Calculated properties

compound	symmetry	case	theory	remark	result
monoclinic SrY2F8	C2/m	-	r2SCAN0	-	computed direct band gap 10.76 eV; calculated density 4.83 g/cm³; E_hull (compound itself excluded from the hull) 24 meV atom⁻¹
monoclinic Rb2ZnBr4	P21/m	-	r2SCANh	-	computed direct band gap 5.04 eV; bandgap calculated with spin–orbit coupling (SOC) 4.94 eV; calculated density 3.67 g/cm³
monoclinic LiCuMgSiO4	Pc	-	HSE06	-	computed direct band gap 3.07 eV
hexagonal TbHSe	P-6m2	-	HSE06	4f levels left out	computed direct band gap 2.72 eV; bandgap calculated with spin–orbit coupling (SOC) 2.24 eV
orthorhombic CsGdF4	Pmma	-	HSE06	-	computed direct band gap 8.23 eV
hexagonal Be2SeS	P63mc	-	HSEsol	-	computed direct band gap 5.14 eV; calculated density 3.48 g/cm³; E_hull (compound itself excluded from the hull) 20 meV atom⁻¹
monoclinic Ga(NH2)F2	Cc	-	HSE06	-	computed direct band gap 6.01 eV
hexagonal GaV3O9	P63/m	-	HSE06	-	computed direct band gap 4.36 eV
rhombohedral BiInSe3	R3m	-	r2SCAN+rVV10	-	computed direct band gap 1.08 eV
rhombohedral Sr6Mg2Sb2Te5	R-3m	-	HSE06	-	computed direct band gap 2.38 eV; bandgap calculated with spin–orbit coupling (SOC) 1.54 eV
tetragonal KCa13Sb7	P4/nmm	-	HSE06	-	computed direct band gap 0.47 eV
triclinic CsSbSe2	P-1	nonmagnetic calculation	r2SCAN	-	computed direct band gap 1.91 eV